Calculated properties

At the r²SCAN+rVV10 level, Sc adatom on a free-standing 1H-WSe<sub>2</sub> monolayer with a nearest-neighbour Se divacancy in the top layer (at the saddle point for penetration through the sheet) shows a height relative to the layer mid-plane (negative below) of 0.32 Å, a Bader effective charge of Sc, positive for electron loss of 1.37 e, a Hirshfeld spin moment of Sc of 0.23 μB, a total spin moment M<sub>tot</sub> of 1 μB, a nearest-neighbour Sc–W distance of 2.53 Å and a nearest-neighbour Sc–Se distance of 2.57 Å.
At the r²SCAN+rVV10 level, single Sr atom on free-standing monolayer 1H-WS<sub>2</sub> with a V_WS3 vacancy complex (one W and three neighbouring S, cut from the upper face) (relaxed adsorption configuration, approached from below) (remark: this method missed its lab check) shows a height relative to the layer mid-plane (negative below) of -2.91 Å.
According to r²SCAN+rVV10, one Nb atom on free-standing monolayer 1H-WSe2 with a vacancy of one W and three of its Se neighbours (cut from the upper face) (where it lands from above) (remark: this method missed its lab check) has a height relative to the layer mid-plane (negative below) of -0.16 Å.
At the r²SCAN+rVV10 level, Sn adatom on free-standing O-doped 1H-MoSe<sub>2</sub> monolayer (one upper-face Se replaced by O) (relaxed adsorption configuration, approached from below) (remark: this method missed its lab check) shows a height relative to the layer mid-plane (negative below) of -4.36 Å.
At the r²SCAN+rVV10 level, one H atom on defective freestanding ML 1H-WSe<sub>2</sub> (single Se vacancy in the top plane) (incident from below, resting where it lands) shows a height above the mid-plane of the sheet of -3.09 Å, a Bader net charge Q_H of -0.02 e, a μ_H (PAW sphere) of 0.00 μB, a nearest-neighbour H(guest)–Se(sheet) separation of 1.50 Å, a maximum atomic displacement in the sheet of 0.24 Å and a net spin magnetic moment μ<sub>s</sub> of 1 μB.